Computed values

We ran r2SCAN+rVV10 on a (001)-oriented tetragonal Ba₃Zr₂S₇ surface [I4/mmm, #139] and found that its IP is 4.64 eV. When a (100)-oriented orthorhombic Cu₂GeSe₂S surface [Cmc2₁, #36] is calculated with r2SCAN+rVV10, the IP is 4.94 eV. When a (100)-oriented orthorhombic Sb₂Se₂S surface [Pnma, #62] is calculated with r2SCAN+rVV10, the IP is 5.32 eV. When a (101̄0)-oriented beta-silicon nitride surface is calculated with r2SCAN meta-GGA, the IP is 5.67 eV. We ran r2SCAN meta-GGA on a (110)-oriented monoclinic CsGaS₃ surface [P2₁/c, #14] and found that its IP is 4.65 eV. When a (001)-oriented orthorhombic MnCrTeO₆ surface [P2₁2₁2, #18] is calculated with r2SCAN+U+rVV10, the IP is 6.88 eV. We ran r2SCAN+rVV10 on a (010)-oriented triclinic PbCuAsO₄ surface [P1̄, #2] and found that its IP is 5.75 eV. When a (100)-oriented orthorhombic Ag₂SiS₃ surface [Cmc2₁, #36] is calculated with r2SCAN meta-GGA, the IP is 6.00 eV. When the (010) surface of Rb2LiAsO4 [Cmc21] is calculated with r2SCAN meta-GGA, the IP is 4.42 eV. When the (11-20) surface of CdZn4Te5 [P3m1] is calculated with r2SCAN meta-GGA, the IP is 5.52 eV. We ran r2SCAN+U+rVV10 on a (100)-oriented cubic Cu₅FeO₈ surface [F4̄3m, #216] and found that its IP is 6.27 eV. We ran r2SCAN+rVV10 on the (010) surface of Mg3ZnS4 [Pmn21] and found that its IP is 6.63 eV.